First-principles data

- Bi2Cu2Se5 (P-3m1): r²SCAN+rVV10 volume 24.8 Å³ per atom
- MoInCdO4 (#74): r²SCAN+U formation energy -1.78 eV per atom
- Al5Mn5Co4LiP5N20 (#82): DFT-r2SCAN shear modulus 98 GPa, Young's modulus 249 GPa
- Cs2BaI4 (R-3): diffusion Monte Carlo on cohesion (with LDA's fixed nodes) cohesive energy by diffusion Monte Carlo 3.21 eV per atom
- BaHfAl (Pnma): DFT-r2SCAN net magnetic moment 0.31 μB per atom
- CsBiMoSe5 (P4/nmm): DFT-r2SCAN volume 29.7 Å³ per atom
- NbCuO4 (#14): DFT-r2SCAN calculated band gap 0.24 eV
- CuTi3 (#223): DFT-r2SCAN (remark: the magnetic order is undecided) largest atomic moment 0.30 μB, magnetisation 0.00 T, size of the spin polarisation at Fermi level 0.00 %, lead of parallel spins over the best other order -3.8 meV per magnetic atom
- Al9Mn8Ge7 (#99): DFT-r2SCAN formation energy -0.19 eV per atom
- NiCu2Cl6 (#12): r²SCAN+U formation energy -0.82 eV per atom
- SnHgCs2 (#63): DFT-r2SCAN density 5.21 g/cm³, energy above competing phases -15 meV/atom, cohesive energy 1.61 eV/atom
- ordered Ba0.6Ca0.4O (#164): DFT-r2SCAN formation energy -2.83 eV per atom
- Si3As2S3 (#136): r²SCAN+rVV10 calculated band gap 2.17 eV
- Pd4FeMn3 (#65): DFT-r2SCAN net magnetic moment 0.15 μB per atom
- Al5MnCrNb (#107): DFT-r2SCAN net magnetic moment 0.00 μB per atom
- Hf4La3N3 (#14): DFT-r2SCAN net magnetic moment 0.00 μB per atom
- Pd5Fe2Hf (#139): DFT-r2SCAN volume 14.8 Å³ per atom
- Ti8CaNa7Te16 (#164): DFT-r2SCAN density 5.04 g/cm³, energy above competing phases 10 meV/atom, cohesive energy 3.63 eV/atom, states at Fermi level 0.27 per eV per atom
- Hf4LiB6 (#187): DFT-r2SCAN shear modulus 72 GPa, Young's modulus 182 GPa
- AuCoO2 (#166): DFT-r2SCAN shear modulus 74 GPa, Young's modulus 200 GPa
- ScAuO (#2): DFT-r2SCAN density 9.73 g/cm³, energy above competing phases 110 meV/atom, cohesive energy 5.77 eV/atom, states at Fermi level 0.17 per eV per atom
- BaCrO3 (P4/mbm): DFT-r2SCAN calculated band gap 0.32 eV
- InZr3N5 (P-1): DFT-r2SCAN volume 13.6 Å³ per atom
- Hf2PtS5 (#2): r²SCAN+rVV10 density 6.64 g/cm³, energy above competing phases 47 meV/atom, cohesive energy 5.80 eV/atom